mBJ predicts that Zn2LuSbO6 (C2/m) has a calculated bandgap energy of 3.80 eV.
PET-OMAD-S (machine-learned potential) predicts that YPd<sub>2</sub>Zn<sub>3</sub> (P6/mmm) has a min. optical phonon freq. at Γ (imag. as negative) of 81.72 1/cm.
PET-OMat-S (machine-learned potential) gives Sr2UMgO6 (Fm-3m, cubic) a G<sub>VRH</sub> of 55.30 GPa, a Young's modulus (Voigt–Reuss–Hill average) of 142.1 GPa, a c<sub>11</sub> of 187.4 GPa, a c<sub>12</sub> of 71.69 GPa, a c<sub>44</sub> of 53.65 GPa and an isotropic Poisson ratio (VRH) of 0.285.
PBEsol gives Ti7W5 (Cmmm) (+3% biaxial strain in the (001) plane) a density of states within about 0.4 eV of the Fermi energy of 1.423 states/eV per atom, a strain energy of 20.41 meV per atom and an average in-plane stress (σ<sub>xx</sub> + σ<sub>yy</sub>)/2 (tensile > 0) of 6.819 GPa.
r²SCAN gives Pb5MgSe6 (C2/m) a calculated bandgap energy of 1.15 eV.
r²SCAN gives CuNCO (Cm) ([010] axis strained uniaxially by +2.4%) a conduction-band effective mass of 1.36 m_e.
PBEsol gives K<sub>2</sub>AgCoCl<sub>6</sub> (P-3m1) a conduction-band effective mass of 1.59 m_e.
HSE06 gives Tm2O2Se (P-3m1) (on the lattice of Tm2O2S) (remark: doubtful: the run may have ended in a false, metastable or unconverged electronic or spin state) a density of states within about 0.2 eV of the Fermi energy of 0.860 states/eV per atom, a spin polarization near the Fermi level of -99.74 % and a largest atomic spin magnetic moment of 1.922 μB.
PBEsol predicts that Gd<sub>2</sub>Pd<sub>6</sub>In (P-3m1) ([0001] axis strained uniaxially by -1.5%) has an average volume per atom of 18.4 Å³ per atom.
PBE+U predicts that RbNaNiO<sub>2</sub> (C2/m) has an average volume per atom of 17.2 Å³ per atom.
vdW-DF3-opt1 predicts that In3BiTe2 (I4/mmm) has an E<sub>f</sub> of -0.20 eV atom⁻¹.
PBEsol predicts that Sr<sub>3</sub>Mg<sub>2</sub>Ag<sub>2</sub>As<sub>4</sub> (P-3m1) has a G<sub>VRH</sub> of 35.93 GPa, a Young's modulus (Voigt–Reuss–Hill average) of 88.22 GPa, a c<sub>11</sub> of 118.4 GPa, a c<sub>12</sub> of 41.94 GPa, a c<sub>13</sub> of 26.35 GPa and a c<sub>33</sub> of 76.13 GPa.